Simulation summary

Al3Mo2W3 (space group Cmm2)
functional: r2SCAN+SOC
DOS within ~0.2 eV of E_F: 0.408 states/eV per atom